Computed values

Crystal & Symmetry & Functional & Formation energy per atom [eV per atom] \\
\hline
Bi3 O12 Sb1 W2 & No. 1 & r2SCAN+rVV10 & -1.89 \\
Al1 Fe1 La2 O6 & No. 148 & DFT-r2SCAN & -3.18 \\
F5 Hg2 Si1 & No. 8 & r2SCAN+rVV10 & -2.47 \\
Br1 Sb1 Sr1 & No. 11 & r2SCAN+rVV10 & -1.66 \\